DFT results

## Pt2S3Se, Cl substituting for S (site 3 of 3) in a sheet, 1 in 18
HSE results
remark: doubtful
work function φ: 4.90 eV